First-principles data

[DFT (PBEsol)] Mn6AlGa2B6 (space group C2/m): mean distance from Al to its 2 nearest neighbours = 2.277 Å, mean distance from Ga to its 2 nearest neighbours = 2.310 Å
[DFT (PBEsol)] Rh₂Cr (space group P6₃/mmc), (0001) slab, 12.7 Å film: density of states within about 0.2 eV of the Fermi level = 0.761 states/eV per atom
[HSE06 hybrid DFT] PdGa (space group P213), (001) surface, 9.8 Å film (remark: doubtful): work function = 4.39 eV
[r2SCAN meta-GGA] Ni₂TiNa₂S₄ (space group C2/m), (010) slab, 7.0 Å film: surface energy = 0.75 J/m2
[HSEsol] WMnGa₂O₈ (space group Cmmm): net magnetic moment = 0.25 μB/atom
[DFT (PBEsol)] WNi2, (110) film, about 11 Å thick ({111} on the underlying cubic axes): density of states within about 0.2 eV of the Fermi level = 0.727 states/eV per atom
[DFT (PBEsol)] AlPd₈Fe₂ (space group C2/m): volume = 14.1 Å³/atom
[r2SCAN+SOC] Pd2BiO4 (space group P-1), In substituting for Bi, 1 in 4 (remark: doubtful: it includes the strain energy of another functional's geometry): substitution energy = -0.71 eV
[PET-OMat-S (machine-learned potential)] Al₆Fe (space group Cmcm), Ge_Al defect (site 2 of 3), 1 in 24: substitution energy = 0.52 eV
[PBEsol+DMFT] Ruddlesden–Popper potassium tetrafluoronickelate(II), (001) slab, 13.0 Å film (remark: not the ground state): theoretical band gap = 6.77 eV
[HSE06 hybrid DFT] Y2Ga3Al3 (space group R-3m), neutral Y-on-Ga antisite, 32-atom cell: density of states within about 0.4 eV of the Fermi level = 0.310 states/eV per atom
[DFT (PBEsol)] Hg₂MgSSe₂ (space group Cmc2₁): transverse speed of sound in a polycrystal = 1.510 km/s, elastic Debye temperature = 169.8 K
[HSE06 hybrid DFT] FeTeO₃F (space group P2₁/c), V_O⁰ defect (site 3 of 3), 48-atom cell, from the pure elements (remark: not the ground state; doubtful: it includes the strain energy of another functional's geometry): formation energy = 3.30 eV
[HSE06 hybrid DFT] Y₈As₄PSe₃ (space group R3̄m), Se_As⁰ defect (site 2 of 2), 32-atom cell, from the pure elements (remark: doubtful: it includes the strain energy of another functional's geometry): formation energy = -0.26 eV
[r2SCAN meta-GGA] Pt₂FeV (space group P4/mmm), v_V⁰ defect, 32-atom cell, from the pure elements (remark: doubtful): formation energy = 1.84 eV
[DFT (PBEsol)] CaSr₂P₂O₈ (space group R3̄m): formation energy = -3.00 eV/atom